First-principles data

Compound; Space group; Method; Lowest optical phonon at the zone centre (negative if imaginary) [cm⁻¹]
Cu1 In1 Ni2 Sn4; P-3m1, #164; HSE06; 56.43
In4 O11 Ta2; P-1, #2; SevenNet-0 (machine-learned potential); 44.31